Simulation summary

Q: What does PBEsol ΔSCF on r2SCAN+rVV10 geometries give for a surface Si atom (bonded to F and Si, and to F and Cl of the adsorbate; 0.7 Å below the adsorbate-free surface's top heavy atom) beside reacted ClF3 (split into Cl (on Si) and 3 × F (on Si)) on Si(100)-(2×1), with one F on each dimer atom (coverage 0.85 per nm²) (remark: other products may be lower)?
A: The EB(Si 2p3/2) (adsorbate-free surface E_vac = 0, calibrated to one experimental line) is 108.37 eV and the EB(Si 2p3/2) − EB(substrate Si 2p3/2) is 2.74 eV.

Q: What does r2SCAN ΔSCF on r2SCAN+rVV10 geometries give for a surface Si atom (bonded to 3 N, and to F of the adsorbate; 0.2 Å below the adsorbate-free surface's top heavy atom) beside the adsorbed product of the step WF5* → WF4* + F* (earlier: WF6 dissociates at its bond to F) on clean β-Si₃N₄(0001) surface (coverage 0.67 per nm²) (remark: its lab check passed, but had no case like this; the surface is metastable, as it has a lower form; the product may have lower forms)?
A: The EB(Si 2p3/2) (adsorbate-free surface E_vac = 0, calibrated to one experimental line) is 106.64 eV, the EB(Si 2p3/2) − EB(substrate Si 2p3/2) is -0.17 eV, the initial-state contribution to the Si 2p3/2 core-level shift relative to the substrate peak is -0.51 eV and the screening component of the substrate-referenced silicon 2p3/2 binding-energy shift is 0.34 eV.

Task: estimate the HSE06 ΔSCF on r2SCAN+rVV10 geometries result for a surface Si atom (bonded to 2 Si and Ge, and to F of the adsorbate; 3.3 Å below the adsorbate-free surface's top heavy atom) beside reacted ClF3 (split into Cl (on Si) and 3 × F (on Si)) on dimerized (100) surface of Si₀.₅Ge₀.₅ with (2×1) periodicity and one chlorine atom adsorbed on each dimer atom (coverage 0.82 per nm²) (remark: one random arrangement of the alloy; other products may be lower).
Answer: EB(Si 2p3/2) (adsorbate-free surface E_vac = 0, calibrated to one experimental line) 106.45 eV and EB(Si 2p3/2) − EB(substrate Si 2p3/2) 1.01 eV

Task: estimate the r2SCAN ΔSCF on r2SCAN+rVV10 geometries result for a Si atom (bonded to 3 Cl and Si) of intact adsorbed Si2Cl6 on bare monoclinic-phase HfO₂ (001) substrate (coverage 0.95 per nm²) (remark: its lab check passed, but had no case like this; the surface is metastable, as it has a lower form; at best metastable, as a reacted form is lower).
Answer: EB(Si 2p3/2) (adsorbate-free surface E_vac = 0, calibrated to one experimental line) 107.46 eV